Within r2SCAN+rVV10, the NdS2(010) (P21/c)/CaS(100) (Fm-3m) interface, fit 2 is found to have a work of separation of 0.585 J/m², a shortest distance across of 2.87 Å and an interface dipole of 0.214 eV. the C(0001) (P63/mmc)/Bi3Se4(0001) (R-3m) interface was studied in r2SCAN+rVV10, where its work of separation equals 0.286 J/m², its shortest distance across equals 3.69 Å and its contact potential equals -0.307 eV. Within r2SCAN+rVV10, the Al(111) (Fm-3m)/Te4O9(0001) (R-3) interface (remark: this method failed a lab check: work of separation) is found to have a work of separation of 1.70 J/m². the Ag(110) (Fm-3m)/CdSe(110) (F-43m) interface, fit 2 was studied in r2SCAN+rVV10 (remark: this method failed a lab check: work of separation), where its work of separation equals 0.954 J/m². Within r2SCAN+rVV10, P63/mmc GaSe(0001) on P63/mmc Al5C3N(0001) is found to have a work of separation of 0.307 J/m², a shortest distance across of 3.30 Å and an interface dipole of 0.00351 eV. the KLaO2(0001) (R-3m)/BN(0001) (P63/mmc) interface was studied in r2SCAN+rVV10, where its work of separation equals 0.188 J/m², its shortest distance across equals 3.27 Å and its interface dipole equals 0.0260 eV. the Cu3Sn(001) (Pmmn)/CuAlSe2(101) (I-42d) interface was studied in r2SCAN+rVV10 (remark: this method failed a lab check: work of separation), where its work of separation equals 0.839 J/m². the RuAl(100) (Pm-3m)/BaTiO3(11-20) (R3m) interface was studied in r2SCAN+rVV10 (remark: this method failed a lab check: work of separation), where its work of separation equals 1.75 J/m². the Cu(100) (Fm-3m)/MgIn2S4(100) (Fd-3m) interface was studied in r2SCAN+rVV10 (remark: this method failed a lab check: work of separation), where its work of separation equals 1.56 J/m². the CsGeI3(11-20) (R3m)/RbI(110) (Fm-3m) interface was studied in r2SCAN+rVV10, where its work of separation equals 0.146 J/m², its shortest distance across equals 3.01 Å and its interface dipole equals 0.659 eV. the Y5Si3(10-10) (P63/mcm)/Cu(100) (Fm-3m) interface, fit 4 was studied in r2SCAN+rVV10, where its work of separation equals 3.01 J/m², its shortest distance across equals 2.29 Å and its contact potential equals -0.230 eV. Within r2SCAN+rVV10, the CuInTe2(001) (I-42d)/BaTiO3(100) (P4mm) interface is found to have a work of separation of 0.351 J/m², a shortest distance across of 2.14 Å and an interface dipole of 2.72 eV. the Ti3Al(10-10) (P63/mmc)/ZrN(100) (Fm-3m) interface was studied in r2SCAN+rVV10, where its work of separation equals 2.63 J/m², its shortest distance across equals 2.10 Å and its contact potential equals 2.03 eV. Within r2SCAN+rVV10, the Ag(110) (Fm-3m)/Ca3AsN(100) (Pnma) interface (remark: this method failed a lab check: work of separation) is found to have a work of separation of 1.37 J/m². the TiN(100) (Fm-3m)/FeF2(110) (P42/mnm) interface was studied in r2SCAN+rVV10 (remark: this method failed a lab check: work of separation), where its work of separation equals 1.30 J/m². Within r2SCAN+rVV10, the ErAs(100) (Fm-3m)/Cu(100) (Fm-3m) interface is found to have a work of separation of 1.94 J/m², a shortest distance across of 2.53 Å and a contact potential of -0.547 eV. Cr(110) on top of PbF2(111) (fluorite structure) was studied in r2SCAN+rVV10 (remark: this method failed a lab check: a work of adhesion's change between two substrates), where its work of separation equals 1.26 J/m², its work of adhesion (at most twice the metal's surface energy) equals 1.26 J/m² and its contact angle equals 127 degrees. the BaPdS2(010) (Cmcm)/MoSe2(0001) (P63/mmc) interface was studied in r2SCAN+rVV10, where its work of separation equals 0.435 J/m², its shortest distance across equals 3.50 Å and its interface dipole equals -0.844 eV. Within r2SCAN+rVV10, the Sr4As2O(001) (I4/mmm)/BaSnO3(100) (Pm-3m) interface is found to have a work of separation of 1.79 J/m², a shortest distance across of 2.52 Å and an interface dipole of -0.487 eV. Within r2SCAN+rVV10, the Si(110) (Fd-3m)/Bi2S3(100) (Pnma) interface is found to have a work of separation of 1.34 J/m², a shortest distance across of 2.13 Å and an interface dipole of 0.163 eV. the KF(100) (Fm-3m)/CsPbBr3(100) (Pm-3m) interface was studied in r2SCAN+rVV10, where its work of separation equals 0.309 J/m², its shortest distance across equals 2.54 Å and its interface dipole equals -1.13 eV. Within r2SCAN+rVV10, the Nb3Te4(10-10) (P63/m)/ScAlO3(001) (Pnma) interface (remark: this method failed a lab check: work of separation) is found to have a work of separation of 1.22 J/m². Within r2SCAN+rVV10, P63/mmc Sm(0001) on Cmce Ba2PdF6(100) (remark: this method failed a lab check: work of separation) is found to have a work of separation of 4.30 J/m². Within r2SCAN+rVV10, the Si2N2O(110) (Cmc21)/ZrO2(100) (P42/nmc) interface, fit 2 is found to have a work of separation of 2.47 J/m², a shortest distance across of 1.61 Å and an interface dipole of 1.81 eV. the Pt(111) (Fm-3m)/ScRh3(111) (Pm-3m) interface was studied in r2SCAN+rVV10, where its work of separation equals 4.78 J/m², its shortest distance across equals 2.71 Å and its contact potential equals 1.56 eV. the Ta3Al2C(100) (P4132)/RbNdS2(0001) (R-3m) interface was studied in r2SCAN+rVV10 (remark: this method failed a lab check: work of separation), where its work of separation equals 0.554 J/m². the SrAg5(0001) (P6/mmm)/MgPSe3(0001) (R-3) interface was studied in r2SCAN+rVV10 (remark: this method failed a lab check: work of separation), where its work of separation equals 0.719 J/m². Within r2SCAN+rVV10, the Cu3Al(100) (Pmmn)/TaO2(101) (P42/mnm) interface, fit 4 is found to have a work of separation of 1.78 J/m², a shortest distance across of 1.90 Å and a contact potential of 1.58 eV. the ThOTe(001) (P4/nmm)/CuInSe2(101) (I-42d) interface was studied in r2SCAN+rVV10, where its work of separation equals 0.191 J/m², its shortest distance across equals 3.53 Å and its interface dipole equals -0.00634 eV. Within r2SCAN+rVV10, the ScAl3(111) (Pm-3m)/TiSi(110) (Pnma) interface is found to have a work of separation of 2.33 J/m², a shortest distance across of 2.50 Å and a contact potential of 0.232 eV. the NaF(100) (Fm-3m)/AlInN2(010) (Pmc21) [wurtzite (10-10)] interface was studied in r2SCAN+rVV10, where its work of separation equals 0.654 J/m², its shortest distance across equals 2.27 Å and its interface dipole equals -1.75 eV. Within r2SCAN+rVV10, I4/mcm W5Si3(101) on Fm-3m Rh(111) is found to have a work of separation of 5.27 J/m², a shortest distance across of 2.36 Å and a contact potential of -0.406 eV.